Calculated properties

crystal  space group  case  theory  volume [Å³ per atom]
MgRbSb  P4/nmm  at 1.5 GPa  PET-MAD-S 1.6 (machine-learned potential)  31.9